Computed values

transition state in the aqueous cleavage of the Ge-H bond of GeH2(GeH3)-H (a cluster model of germanium) by HF2⁻ with NH4⁺, 3 further explicit waters, etchant at 1 mol/L, its parts already together, direct path with no adduct; at this point: Ge-F forms, Ge-H breaks and H transfer by ωB97M-V/SMD//B3LYP-D4 → Wiberg bond order between the central Ge and the leaving H 0.42, net atomic charge of the germanium centre from intrinsic atomic orbitals 0.54 e, IAO partial charge of the leaving hydrogen atom -0.23 e, Wiberg bond index (WBI) for the incipient Ge–F bond 0.31